When the etch step *Al + *OH + HBr(g) → *Al-Br + H2O(g) (HBr turning OH into H2O; once the site has reacted with 1 HBr) on bare (0001) surface of α-Al$_{2}$O$_{3}$ (A$_{cell}$ = 1.37 nm²) is calculated with r2SCAN+rVV10 (remark: not checked against measurements; the barrier may be largely the molecule's release from another site), the activation barrier (from the adsorbed state) is 0.68 eV, the transition-state energy (relative to the separated reactants) is -0.32 eV, the reverse barrier (from the adsorbed products) is 0.63 eV and the overall barrier (largest rise from any state to a later one, desorption included) is 1.67 eV.